Task: estimate the r²SCAN result for Co$_3$Pd [No. 187].
Answer: elastic stiffness C11 326 GPa, elastic stiffness C12 152 GPa, elastic stiffness C13 136 GPa, elastic stiffness C33 360 GPa and elastic stiffness C44 76.4 GPa

Q: What does r²SCAN+rVV10 give for Rb$_2$Ga$_2$P$_2$S$_9$ [No. 31]?
A: The elastic stiffness C11 is 62.5 GPa, the elastic stiffness C12 is 6.1 GPa, the elastic stiffness C13 is 9.5 GPa, the elastic stiffness C22 is 28.3 GPa, the elastic stiffness C23 is 7.8 GPa and the elastic stiffness C33 is 37.4 GPa.